DFT results

Q: What does DD-r²SCAN give for substitutional antimony on the yttrium site (SbY) in cubic yttrium(III) oxide (6-fold O-coordinated Y site, mean distance 2.28 Å, total magnetic moment 0 μB for q = -2 and 1 μB for q = -3) (remark: a lower electronic state was found; it has rearranged away from the named sites; one charge is never the lowest (negative U); from an extrapolated curve; such values missed their lab check)?
A: The structural relaxation energy of the q = -3 state from the atomic positions of the q = -2 state is 2.01 eV.

Q: What does DD-r²SCAN give for substitutional silicon next to a hydrogen interstitial defect (Si_C–H_i) in diamond (carbon) (spin state with total moment 0 μB for defect charge +1 and 1 μB for defect charge 0, metastable form of the defect at charge +1) (remark: the pair isn't bound at some charges; such values missed their lab check)?
A: The structural relaxation energy of the q = +1 state from the atomic positions of the q = 0 state is 0.60 eV and the structural relaxation energy of the q = 0 state from the atomic positions of the q = +1 state is 2.28 eV.

Task: estimate the r²SCAN result for a selenium interstitial (Se_i) in zinc(II) selenide (total magnetic moment 1 μB for q = +1 and 0 μB for q = 0) (remark: from an extrapolated curve; such values missed their lab check).
Answer: structural relaxation energy of the q = +1 state from the atomic positions of the q = 0 state 0.25 eV and Huang–Rhys factor on the q = +1 potential energy surface, starting from the q = 0 structure 19

Q: What does r²SCAN give for substitutional selenium on the oxygen site (SeO) in bixbyite indium sesquioxide (total magnetic moment 0 μB for q = +4 and 1 μB for q = +3) (remark: it has rearranged away from the named sites; one charge is never the lowest (negative U); from an extrapolated curve; such values missed their lab check)?
A: The structural relaxation energy of the q = +3 state from the atomic positions of the q = +4 state is 1.54 eV and the Huang–Rhys factor on the q = +3 potential energy surface, starting from the q = +4 structure is 64.

Task: estimate the HSE result for Al on Si's site next to interstitial H in alpha-quartz SiO2 (P3221) (net spin 0 μB at charge 0 and 1 μB at charge -1) (remark: one charge is never the lowest (negative U); from an extrapolated curve; such values missed their lab check).
Answer: structural relaxation energy of the q = -1 state from the atomic positions of the q = 0 state 3.27 eV

Q: What does DD-r²SCAN give for F on O's site in theta-Al2O3 (C2/m) (on the O site with 3 Al neighbours at a mean 1.79 Å, net spin 1 μB at charge 0 and 0 μB at charge -1, in a metastable form at charge -1) (remark: one charge is never the lowest (negative U); such values missed their lab check)?
A: The structural relaxation energy of the q = 0 state from the atomic positions of the q = -1 state is 2.02 eV, the Huang–Rhys factor on the q = 0 potential energy surface, starting from the q = -1 structure is 46, the energy of the effective phonon mode at charge 0, 1D configuration coordinate for the 0/-1 transition is 39 meV, the structural relaxation energy of the q = -1 state from the atomic positions of the q = 0 state is 1.79 eV, the Huang–Rhys factor on the q = -1 potential energy surface, starting from the q = 0 structure is 38 and the energy of the effective phonon mode at charge -1, 1D configuration coordinate for the 0/-1 transition is 42 meV.

Q: What does HISS give for substitutional beryllium on the gallium site next to substitutional magnesium on the gallium site (BeGa–MgGa) in gallium(III) nitride (total magnetic moment 1 μB for q = +1 and 0 μB for q = 0) (remark: one charge is never the lowest (negative U); the spin is unsure; such values missed their lab check)?
A: The structural relaxation energy of the q = +1 state from the atomic positions of the q = 0 state is 1.24 eV, the Huang–Rhys factor on the q = +1 potential energy surface, starting from the q = 0 structure is 22, the energy of the effective phonon mode at charge +1, 1D configuration coordinate for the +1/0 transition is 53 meV, the structural relaxation energy of the q = 0 state from the atomic positions of the q = +1 state is 1.27 eV, the Huang–Rhys factor on the q = 0 potential energy surface, starting from the q = +1 structure is 26 and the energy of the effective phonon mode at charge 0, 1D configuration coordinate for the +1/0 transition is 47 meV.

Q: What does HSE give for substitutional manganese on the aluminum site (MnAl) in aluminum nitride (total magnetic moment 3 μB for q = +1 and 4 μB for q = 0) (remark: such values missed their lab check)?
A: The structural relaxation energy of the q = +1 state from the atomic positions of the q = 0 state is 0.73 eV, the Huang–Rhys factor on the q = +1 potential energy surface, starting from the q = 0 structure is 9.4, the energy of the effective phonon mode at charge +1, 1D configuration coordinate for the +1/0 transition is 70 meV, the structural relaxation energy of the q = 0 state from the atomic positions of the q = +1 state is 0.84 eV, the Huang–Rhys factor on the q = 0 potential energy surface, starting from the q = +1 structure is 11 and the energy of the effective phonon mode at charge 0, 1D configuration coordinate for the +1/0 transition is 71 meV.